DFT results

Calculations on cubic Cl3 P1 Sr3 (space group Pm-3m) with DFT-LDA yield a hole eff. mass (directional harmonic avg.) of 0.395 mₑ. With GGA-PBEsol, we obtain for rhombohedral Be1 Mg3 S2 Se2 (space group R3m) a hole eff. mass (directional harmonic avg.) of 0.580 mₑ, a Voigt–Reuss–Hill shear modulus of 15.54 GPa, an isotropic Young's modulus in the Voigt–Reuss–Hill (VRH) scheme of 42.72 GPa, an elastic stiffness coefficient c11 of 76.52 GPa and an elastic stiffness coefficient c12 of 44.45 GPa. With SCAN+rVV10, we obtain for tetragonal Mg1 S4 Si1 Tl2 (space group I-42m) a hole eff. mass (directional harmonic avg.) of 0.677 mₑ. Calculations on tetragonal silver calcium tin sulfide Ag2CaSnS4 (space group I-42m) with GGA-PBEsol (remark: doubtful) yield a hole eff. mass (directional harmonic avg.) of 0.712 mₑ. With r2SCAN+D3(BJ)-ATM, we obtain for cubic ScNbO4 (scandium orthoniobate) (space group F-43m) (remark: doubtful) a hole eff. mass (directional harmonic avg.) of 1.911 mₑ. Calculations on rhombohedral sodium scandium bismuth oxide NaSc2BiO6 (space group R3) with WC (remark: doubtful) yield a hole eff. mass (directional harmonic avg.) of 5.026 mₑ. With r2SCAN+rVV10+SOC, we obtain for cubic MgSiF6 (magnesium fluosilicate) (space group Fm-3m) (remark: doubtful) a hole eff. mass (directional harmonic avg.) of 2.772 mₑ. Calculations on tetragonal Zr2Pt2GaBi intermetallic (space group I-42d) with r²SCAN yield a hole eff. mass (directional harmonic avg.) of 0.452 mₑ.